2H-MoS2 [P63/mmc], neutral Li interstitial, 24-atom cell | r2SCAN+rVV10 | largest shift of a host atom: 0.944 Å
Cs3Rb3Cl3IBr2 [Cmm2, no. 35], neutral native rubidium interstitial, 36-atom supercell | GGA-PBEsol | largest shift of a host atom: 1.408 Å
Sc2YInO6 [R3], neutral In interstitial, 40-atom cell | GGA-PBEsol | largest shift of a host atom: 1.303 Å
NaLiNb2O6 [R3, no. 146], neutral native lithium interstitial, 40-atom supercell | GGA-PBEsol | largest shift of a host atom: 0.421 Å
Si2CGe [P3m1, no. 156], neutral interstitial hydrogen atom, 36-atom supercell | GGA-PBE | largest shift of a host atom: 1.175 Å
Zr2CS MAX phase, neutral interstitial hydrogen atom, 32-atom supercell | GGA-PBEsol | largest shift of a host atom: 0.179 Å
Cs2GeCl6 [Fm-3m, no. 225], neutral native cesium interstitial, 36-atom supercell | GGA-PBEsol | largest shift of a host atom: 0.186 Å
InAl3N4 [P3m1, no. 156], neutral interstitial oxygen atom, 32-atom supercell | GGA-PBE | largest shift of a host atom: 0.633 Å
Ge2N2O [Cmc21, no. 36], neutral native oxygen interstitial, 30-atom supercell | GGA-PBEsol | largest shift of a host atom: 0.540 Å
Tl3ClBr2 [P-6m2, no. 187], neutral interstitial hydrogen atom, -2.4% biaxial strain in the (0001) plane of the ordered structure, 24-atom supercell | GGA-PBE | largest shift of a host atom: 0.302 Å
melilite-type Ba2ZnGe2O7, neutral native germanium interstitial, 24-atom supercell | r²SCAN | largest shift of a host atom: 1.454 Å
GeSi4C [P3m1, no. 156], neutral interstitial oxygen atom, 24-atom supercell | r²SCAN | largest shift of a host atom: 0.431 Å
NbO [Pm-3m, no. 221], neutral interstitial hydrogen atom, 24-atom supercell | GGA-PBEsol | largest shift of a host atom: 0.005 Å
Ag, neutral interstitial nitrogen atom, 27-atom supercell | GGA-PBE | largest shift of a host atom: 0.126 Å
WMoTe4 [P-6m2], neutral Li interstitial, 24-atom cell | rev-vdW-DF2 | largest shift of a host atom: 0.139 Å
Sn3C2Ge [P3m1, no. 156], neutral interstitial copper atom, 24-atom supercell | GGA-PBE | largest shift of a host atom: 0.755 Å
Al2PAs [R3m, no. 160], neutral interstitial lithium atom, 28-atom supercell | r²SCAN | largest shift of a host atom: 0.060 Å
B1 NbC, neutral interstitial oxygen atom, 32-atom supercell | GGA-PBE | largest shift of a host atom: 0.318 Å
ZnO [F-43m, no. 216], neutral interstitial hydrogen atom, 32-atom supercell | GGA-PBEsol | largest shift of a host atom: 0.395 Å
MoWS2Te2 [P-6m2, no. 187], neutral interstitial hydrogen atom, -0.75% biaxial strain in the (0001) plane of the ordered structure, 24-atom supercell | PBE+D3(BJ) | largest shift of a host atom: 0.035 Å
HgZnSTe [R3m], neutral Hg-on-S antisite, 28-atom cell | GGA-PBE | largest shift of a host atom: 0.496 Å
Mo4S3Te5 [Pm], neutral Mo interstitial, 24-atom cell | rev-vdW-DF2 | largest shift of a host atom: 0.242 Å
HfGe5N8 [I-4, no. 82], neutral interstitial hydrogen atom, 28-atom supercell | GGA-PBEsol | largest shift of a host atom: 0.320 Å
Nb2AlC MAX phase, neutral native niobium interstitial, 32-atom supercell | GGA-PBEsol | largest shift of a host atom: 1.756 Å
BaPbNb2O6 [P4/mmm], neutral Nb interstitial, 30-atom cell | GGA-PBE | largest shift of a host atom: 0.832 Å
HfZr3O8 [Pmm2, no. 25], neutral oxygen monovacancy (site 4 of 6), 24-atom supercell | GGA-PBE | largest shift of a host atom: 0.097 Å
HfZrO4 [Pc, no. 7], neutral native zirconium interstitial, 24-atom supercell | GGA-PBE | largest shift of a host atom: 0.346 Å
hexagonal FeGe [P6/mmm, no. 191], neutral native germanium interstitial, 36-atom supercell | GGA-PBE | largest shift of a host atom: 1.186 Å
L12 Fe3Pt [Pm-3m, no. 221], neutral interstitial oxygen atom, 32-atom supercell | GGA-PBEsol | largest shift of a host atom: 0.181 Å
hcp Al [P63/mmc, no. 194], neutral native aluminum interstitial, 72-atom supercell | GGA-PBEsol | largest shift of a host atom: 1.393 Å
Na3As-type Na3Sb, neutral interstitial oxygen atom, 24-atom supercell | r²SCAN | largest shift of a host atom: 1.143 Å
A-type Y2O3 [P-3m1, no. 164], neutral interstitial hydrogen atom, biaxial ε_∥ = +1% on (0001), 30 atoms/cell | GGA-PBE | largest shift of a host atom: 1.008 Å